NiCo2Pt4Fe (space group P-4m2, No. 115) | DFT-LDA (remark: doubtful: it includes the strain energy of another functional's geometry) | energy of mixing from FePt4Ni3 and FePt4Co3 in the P-4m2 structure: 0.296 meV/atom